Computed values

r²SCAN-D4/SMD//B3LYP-D4 predicts that the aqueous cleavage of the Si-H bond of SiF3-H by F⁻ with NH4⁺ (1 M pre-complexed etchant, +3 explicit H2O, associative route) (remark: this method missed its lab check) has an effective activation Gibbs energy at 25 °C (maximum rise above the lowest preceding minimum, reactants included) of 44.7 kJ/mol and a common logarithm of the transition-state theory (TST) rate per bond per second with 1 molar pre-associated etchant at 25 °C of 5.0.
r²SCAN-D4/SMD//B3LYP-D4 gives the aqueous cleavage of the Ti-N bond of Ti(OH)3-NHTi(OH)3 (a cluster model of the oxidised surface of a nitride of Ti) by HF2⁻ with NH4⁺ (1 M pre-complexed etchant, +3 explicit H2O, new metal-ligand bond forms first) (remark: this method missed its lab check; rough, as its top isn't a saddle; the metal has fewer neighbors than in many solids, so may react far more easily than its film; the metal may hold too few waters; ωB97M-V's barriers on metals are below measured ones; forms with a further bridge, which can be much lower, were left out) an effective activation Gibbs energy at 25 °C (maximum rise above the lowest preceding minimum, reactants included) of 23.2 kJ/mol.
LC-ωPBE-D3(BJ)/SMD//B3LYP-D4 gives the aqueous H2PO4⁻ etch step that breaks the Si-O bond of Si(OH)3-OB(OH)3⁻ (borosilicate glass model cluster) (3 extra explicit H2O, [etchant] = 1 M, associative pathway) (remark: this method missed its lab check; continuum solvation is poor at so high a charge) an effective activation Gibbs energy at 25 °C (maximum rise above the lowest preceding minimum, reactants included) of 49.8 kJ/mol and a per-bond log10 TST rate (rate in s⁻¹) for 1 M etchant at T = 25 °C of 4.1.
PBE0-D3(BJ)/SMD//B3LYP-D4 gives the Si-H bond of SiH2(SiH3)-H, a model cluster for silicon, oxidized by aqueous peroxyacetic acid in the presence of HF (+3 explicit H2O, [preassociated etchant] = 1 M, one-step oxidation) (remark: this method missed its lab check; another saddle is lower in this method) an effective activation Gibbs energy at 25 °C (maximum rise above the lowest preceding minimum, reactants included) of 124.2 kJ/mol and a common logarithm of the transition-state theory (TST) rate per bond per second with 1 molar pre-associated etchant at 25 °C of -9.0.